Relaxed structures from a DFT study of the aqueous equilibrium [Ce(SO4)(H2O)7]²⁺ + H2O ⇌ [Ce(SO4)(OH)(H2O)7]⁺ + H⁺; ligand, in any protonation state: sulfate

They can include metastable forms and fragments. Learned potentials proposed many of the starting structures.

A dissolved species (1 Ce, 9 H, 9 O and 1 S atoms, charge +1, singlet), relaxed in B3LYP-D4 in a continuum of water:
20
pbc="F F F"
Ce 0.173 0.442 0.146
O -2.165 0.6 0.333
S -2.418 -0.269 1.568
O -0.975 -0.669 1.881
O -3.209 -1.435 1.218
O -2.975 0.527 2.647
O 2.23 0.794 -1.177
O 1.848 -0.892 1.383
O 0.492 2.224 1.121
O -0.687 1.192 -2.047
O -0.284 -1.703 -1.025
H 2.597 -1.248 0.877
H -0.102 1.095 -2.817
H -0.055 -1.724 -1.969
H -0.163 2.943 1.189
H 2.688 0.012 -1.528
H -1.561 0.872 -2.326
H 0.123 -2.493 -0.629
H 1.523 -1.621 1.938
H 2.919 1.354 -0.783

A dissolved species with 12 outer waters (1 Ce, 37 H, 23 O and 1 S atoms, charge +1, singlet), relaxed in B3LYP-D4 in a continuum of water:
62
pbc="F F F"
Ce -0.405 0.456 -0.035
O -1.544 4.374 -0.551
S -2.576 3.36 -0.275
O -1.852 2.14 0.306
O -3.238 2.914 -1.517
O -3.544 3.793 0.739
O 1.012 -0.208 -1.496
O 0.981 1.69 1.5
O 0.489 2.566 -1.229
O -1.629 -1.671 -0.378
O -1.66 0.017 2.141
O 0.947 -1.274 1.305
O -1.849 0.648 -1.993
H 1.154 0.332 -2.308
H 0.74 1.579 2.452
H 1.972 1.558 1.413
H -0.107 3.337 -1.093
H 0.528 2.388 -2.197
H -1.342 -2.016 -1.259
H -1.38 -2.382 0.264
H -1.143 0.47 2.853
H -2.54 0.479 2.135
H 0.521 -2.164 1.261
H 1.831 -1.361 0.873
H -2.415 1.456 -2.024
H -1.615 0.381 -2.915
O -4.06 1.321 2.164
H -3.945 2.21 1.766
H -4.418 1.482 3.05
O -0.664 -3.463 1.407
H -0.572 -4.424 1.334
H -1.017 -3.259 2.313
O 0.924 -4.725 -3.056
H 1.798 -4.652 -3.471
H 1.098 -5.155 -2.203
O -1.505 -2.357 3.716
H -0.617 -2.133 4.064
H -1.738 -1.56 3.192
O -0.338 -2.292 -2.737
H 0.131 -3.152 -2.848
H 0.304 -1.677 -2.313
O -1.024 -0.286 -4.411
H -1.644 -0.453 -5.136
H -0.801 -1.163 -4.01
O 0.922 1.502 -3.7
H 0.26 0.946 -4.169
H 1.614 1.719 -4.342
O 3.21 -1.06 -0.192
H 3.744 -1.757 -0.6
H 2.53 -0.788 -0.859
O 3.589 1.397 1.073
H 3.588 2.057 0.338
H 3.62 0.523 0.628
O 0.039 1.13 3.969
H 0.496 0.305 4.263
H -0.149 1.66 4.757
O 1.118 -1.333 4.093
H 1.966 -1.632 4.454
H 1.222 -1.324 3.113
O 3.173 3.294 -0.872
H 3.585 3.167 -1.74
H 2.223 3.072 -1.007

A dissolved species with 12 outer waters (1 Ce, 37 H, 23 O and 1 S atoms, charge +1, singlet), relaxed in B3LYP-D4 in a continuum of water:
62
pbc="F F F"
Ce 0.231 0.298 0.279
O -2.026 3.459 -1.053
S -2.713 2.298 -0.469
O -1.684 1.513 0.337
O -3.186 1.374 -1.542
O -3.8 2.661 0.437
O 1.91 0.02 -0.946
O 1.436 1.813 1.8
O 0.612 2.553 -0.788
O -0.948 -1.892 0.145
O -0.883 -0.068 2.514
O 1.64 -1.407 1.612
O -0.823 -0.04 -1.919
H 2.104 0.599 -1.726
H 2.028 1.361 2.456
H 1.978 2.458 1.319
H -0.23 3.015 -0.994
H 1.125 2.476 -1.632
H -0.548 -2.474 -0.562
H -0.863 -2.397 0.988
H -0.493 0.313 3.344
H -1.855 0.134 2.509
H 1.027 -2.04 2.065
H 2.145 -1.94 0.955
H -1.74 0.314 -1.918
H -0.431 0.273 -2.772
O 3.986 3.26 -4.306
H 4.815 2.77 -4.421
H 4.249 4.082 -3.86
O 2.037 1.862 -2.957
H 2.743 2.356 -3.436
H 1.346 1.615 -3.612
O 2.724 0.203 3.517
H 3.672 0.17 3.711
H 2.529 -0.528 2.884
O -3.601 0.279 2.337
H -3.695 -0.301 1.543
H -3.736 1.172 1.971
O 2.71 -2.525 -0.679
H 3.62 -2.761 -0.916
H 2.581 -1.579 -0.947
O 0.321 0.731 4.801
H 0.265 1.68 4.987
H 1.248 0.582 4.509
O -0.134 0.974 -4.348
H -1.013 1.436 -4.395
H -0.117 0.346 -5.086
O -0.416 -2.803 2.652
H -0.576 -3.513 3.32
H -0.788 -1.967 2.997
O -2.552 2.19 -4.152
H -3.236 1.856 -4.751
H -2.844 1.92 -3.252
O -3.654 -1.137 -0.081
H -3.631 -0.364 -0.677
H -2.724 -1.454 -0.065
O -0.87 -4.803 4.471
H -0.266 -4.773 5.231
H -0.73 -5.683 4.085
O 0.304 -3.489 -1.602
H 0.191 -3.244 -2.533
H 1.232 -3.238 -1.379

A dissolved species with 12 outer waters (1 Ce, 35 H, 22 O and 1 S atoms, charge +1, singlet), relaxed in B3LYP-D4 in a continuum of water:
59
pbc="F F F"
Ce 0.733 -0.953 0.723
O 1.912 -2.791 -0.226
S 3.355 -2.328 -0.058
O 4.063 -3.186 0.878
O 3.13 -0.944 0.521
O 4.018 -2.226 -1.357
O -1.002 -2.64 1.237
O -0.749 -1.55 -1.233
O -1.151 0.512 1.291
O 0.941 0.728 -1.146
O 1.747 1.198 1.725
O 1.05 -1.548 2.688
H 1.582 1.45 -0.937
H -1.218 0.577 2.303
H -0.262 -1.869 -2.045
H 1.07 1.895 1.714
H 0.691 -2.335 3.129
H -1.622 -2.409 1.991
H 0.06 1.108 -1.364
H -1.552 -2.702 0.439
H 2.428 1.522 1.086
H -1.082 1.419 0.951
H -1.245 -0.754 -1.507
O -1.419 0.523 3.868
H -2.189 1.116 4.013
H -0.607 0.91 4.272
O -3.95 1.622 3.639
H -4.098 2.551 3.406
H -4.079 1.126 2.8
O 0.627 -2.394 -3.369
H 1.151 -1.584 -3.591
H 0.081 -2.57 -4.15
O -3.889 -0.072 1.362
H -2.941 0.131 1.215
H -4.231 -0.202 0.449
O 1.983 -0.035 -3.617
H 1.553 0.271 -2.787
H 1.645 0.556 -4.33
O 1.077 1.563 -5.685
H 1.348 2.492 -5.601
H 0.11 1.599 -5.754
O 3.17 2.089 -0.448
H 3.701 1.525 -1.074
H 3.429 3.007 -0.616
O -4.292 -0.305 -1.4
H -4.204 -1.223 -1.699
H -3.429 0.105 -1.609
O 1.121 1.268 4.604
H 1.317 2.162 4.924
H 1.537 1.222 3.721
O -1.745 1.14 -1.783
H -1.832 1.508 -2.677
H -2.084 1.834 -1.194
O 4.376 0.444 -2.263
H 4.403 -0.454 -1.873
H 3.624 0.372 -2.894
O -2.682 -1.892 3.168
H -3.309 -1.416 2.583
H -2.176 -1.162 3.586

A dissolved species with 12 outer waters (1 Ce, 35 H, 22 O and 1 S atoms, charge +1, singlet), relaxed in B3LYP-D4 in a continuum of water:
59
pbc="F F F"
Ce 0.602 -0.245 0.149
O 2.501 -0.622 -1.459
S 2.585 -2.137 -1.338
O 2.046 -2.75 -2.555
O 1.632 -2.385 -0.181
O 3.932 -2.566 -1.015
O -0.947 -1.885 1.099
O -0.336 -1.363 -2.051
O -1.518 0.811 -0.648
O 1.224 2.034 -0.685
O 2.682 -0.109 1.438
O 0.088 0.667 1.927
H 1.408 1.938 -1.67
H -1.863 1.396 0.064
H 0.362 -1.872 -2.515
H 2.689 0.635 2.096
H 0.318 0.34 2.847
H -1.799 -1.466 1.413
H 0.483 2.656 -0.603
H -1.214 -2.584 0.441
H 3.498 0.042 0.898
H -2.256 0.163 -0.822
H -0.637 -0.666 -2.682
O -1.556 -3.573 -0.897
H -2.495 -3.757 -1.047
H -1.323 -2.846 -1.513
O 0.506 -2.854 3.265
H -0.021 -3.503 3.755
H -0.046 -2.603 2.489
O 2.95 2.098 2.985
H 2.11 2.456 3.308
H 3.161 2.622 2.177
O -2.312 1.889 1.749
H -1.402 1.595 1.996
H -2.439 2.767 2.139
O -5.196 0.643 -2.748
H -5.022 1.592 -2.636
H -6.151 0.553 -2.606
O -3.312 -0.759 1.725
H -3.112 0.19 1.864
H -3.609 -0.801 0.79
O -3.617 -0.803 -1.06
H -4.229 -0.315 -1.667
H -3.398 -1.634 -1.508
O 4.732 0.649 -0.229
H 4.14 0.331 -0.938
H 4.464 1.582 -0.082
O 0.722 -0.351 4.317
H 0.638 -1.304 4.058
H 0.039 -0.208 4.989
O -1.032 0.914 -3.395
H -1.354 1.225 -2.524
H -1.75 1.069 -4.027
O 1.704 1.415 -3.209
H 0.773 1.238 -3.467
H 2.039 0.556 -2.882
O 3.521 3.081 0.472
H 2.681 2.827 0.024
H 3.716 3.986 0.183

A dissolved species with 12 outer waters (1 Ce, 39 H, 24 O and 1 S atoms, charge +1, singlet), relaxed in B3LYP-D4 in a continuum of water:
65
pbc="F F F"
Ce -0.144 -0.149 0.903
O -1.693 -1.797 1.095
S -2.126 -3.093 1.766
O -3.519 -3.332 1.376
O -1.974 -2.905 3.22
O -1.217 -4.152 1.269
O 2.353 -0.062 1.915
O -1.188 1.532 -0.812
O 0.379 1.805 1.611
O -0.309 -0.726 3.293
O -2.352 0.749 1.673
O 1.56 0.308 -0.838
O 1.038 -2.372 1.04
O -0.634 -1.315 -1.367
H 2.365 0.864 2.206
H 3.163 -0.159 1.346
H -0.581 1.859 -1.494
H -1.56 2.326 -0.358
H 0.953 2.327 1.024
H 0.538 -0.99 3.738
H -0.929 -1.482 3.431
H -3.117 0.221 1.327
H -2.533 1.683 1.424
H 2.236 1.021 -0.69
H 1.23 0.429 -1.76
H 0.447 -3.15 0.999
H 1.723 -2.476 0.336
H -0.593 -2.309 -1.406
H -0.181 -0.981 -2.162
O 2.925 -2.091 -0.911
H 2.904 -2.576 -1.749
H 2.43 -1.253 -1.069
O -3.111 -0.153 -1.897
H -2.654 0.621 -1.502
H -2.415 -0.834 -1.775
O 3.462 2.192 -0.803
H 3.148 2.503 -1.69
H 3.367 2.949 -0.204
O -1.861 0.656 -4.306
H -2.162 1.55 -4.528
H -2.419 0.38 -3.543
O -0.883 3.838 2.92
H -0.355 3.087 2.549
H -0.274 4.591 2.939
O -2.441 3.36 0.757
H -3.226 3.904 0.595
H -1.959 3.757 1.524
O 2.393 2.697 -3.266
H 1.727 1.98 -3.366
H 1.894 3.522 -3.371
O 0.672 0.44 -3.398
H 1.12 -0.141 -4.032
H -0.247 0.578 -3.757
O 4.596 -0.188 0.362
H 4.295 -0.925 -0.206
H 4.393 0.62 -0.151
O -0.627 -4.009 -1.424
H -0.919 -4.195 -0.502
H -1.334 -4.354 -1.991
O -4.449 -0.677 0.561
H -4.101 -0.563 -0.352
H -4.231 -1.602 0.795
O 2.123 -1.445 4.25
H 2.452 -0.919 4.995
H 2.435 -0.975 3.44

A dissolved species with 12 outer waters (1 Ce, 39 H, 24 O and 1 S atoms, charge +1, singlet), relaxed in B3LYP-D4 in a continuum of water:
65
pbc="F F F"
Ce -0.142 -0.292 -0.383
O -1.695 -1.916 0.129
S -2.047 -3.013 1.118
O -3.027 -3.892 0.472
O -2.588 -2.358 2.327
O -0.798 -3.745 1.443
O 1.899 0.561 0.95
O -1.485 0.033 -2.498
O 0.176 1.765 -0.83
O -0.556 -0.214 2.09
O -2.235 0.94 0.12
O 1.911 -0.255 -1.966
O 1.243 -2.127 0.643
O -0.001 -2.211 -2.101
H 1.604 1.311 1.536
H 2.198 -0.152 1.536
H -0.845 -0.018 -3.248
H -1.839 0.941 -2.533
H 1.066 2.132 -0.948
H 0.162 -0.488 2.723
H -1.341 -0.728 2.355
H -2.938 0.497 0.662
H -2.022 1.781 0.597
H 2.471 0.538 -1.803
H 1.541 -0.154 -2.876
H 0.634 -2.846 0.936
H 1.856 -2.518 -0.024
H -0.755 -2.853 -2.093
H 0.812 -2.742 -2.036
O -4.148 -0.172 1.697
H -3.706 -1.007 1.972
H -4.942 -0.452 1.215
O 2.749 -2.81 -1.513
H 3.661 -3.122 -1.598
H 2.742 -1.862 -1.778
O -0.66 4.98 -0.421
H -0.952 4.486 -1.215
H 0.301 4.779 -0.329
O 0.562 -0.001 -4.358
H 0.682 0.803 -4.888
H 0.628 -0.736 -4.989
O 2.021 4.376 0.228
H 1.762 3.869 1.029
H 2.518 3.721 -0.301
O 3.238 1.983 -0.973
H 4.2 2.063 -1.062
H 3.077 1.483 -0.143
O 0.313 -3.599 3.97
H 0.985 -4.296 4.01
H -0.102 -3.694 3.082
O -1.501 3.082 -2.43
H -0.834 2.586 -1.884
H -1.069 3.228 -3.285
O -1.515 3.221 1.466
H -1.281 3.928 0.805
H -2.169 3.618 2.061
O -2.115 -3.949 -2.201
H -2.507 -4.032 -1.304
H -1.86 -4.851 -2.449
O 1.049 2.729 2.29
H 1.183 2.832 3.244
H 0.083 2.874 2.128
O 1.216 -1.029 3.936
H 0.975 -1.99 3.978
H 2.159 -1.013 3.711
